Computed values

[r2SCAN + harmonic transition-state theory] vacant O site near the boundary between a nitrided SiO₂ film and the polar faces of the 4H polytype of SiC, 0.6 Å into the amorphous SiO2 from interface 2, the C face, (000-1), of 4H-SiC against nitrided SiO2, total charge 0, reaction: Si-C + H2 → Si-H + H-C (remark: one path at one site in one model; may include a change elsewhere in the stack; the reactants have a lower arrangement; only H's modes are counted; no tunnelling; not checked against measurements): hydrogen/deuterium rate ratio of the forward reaction at 125 °C = 1.6, hydrogen/deuterium rate ratio of the forward reaction at 400 °C = 1.8
[B3LYP-D4/C-PCM] first transition state in the aqueous cleavage of the Si-O bond of Si(CH2OH)(OH)2-OSiH3 (a cluster model of a low-k film or a silane's monolayer) by HF with H3O⁺, 3 further explicit waters, etchant at 1 mol/L, its parts already together, associative path; at this point: Si-F forms and H transfer: d(Si–O) for the bond to the leaving group = 1.672 Å, abs(ν_imag) = 150 cm⁻¹, interatomic distance r(Si-F) for the developing bond = 2.207 Å, ∠(incoming group···central atom–leaving group) = 179 °
[r2SCAN] amorphous In-Ga-Zn-O (In:Ga:Zn = 2:1:3), O atom (bonded to 4 Zn; 2.89 Å from the defect) at an O vacancy holding two H (charge 0; as two H on metals; the missing O was bonded to 1 Ga and 3 Zn; nearest metals Zn at 1.9 Å, Zn at 2.0 Å, Zn at 2.5 Å, Ga at 3.2 Å and Zn at 3.3 Å) (remark: not checked against measurements; a learned potential made the glass; with the core hole its sign may differ): initial-state O 1s core-level shift (CLS) from the mean O binding energy in the defect-free film = 0.13 eV, initial-state ΔBE(O 1s) vs. the same atom without the defect = 0.03 eV
[HSE06] baddeleyite (zirconia), La–Nb defect pair (LaZr–NbZr), charge -1, spin 1/2, about C1 symmetry, nucleus: La with 7 O at 2.27 to 2.45 Å, part of the defect, 3.37 Å from the atom with the most spin: integrated spin magnetization in the atom's Voronoi volume = 0.001 electrons, Nf↑ − Nf↓ in the atom's PAW sphere = 0.001 electrons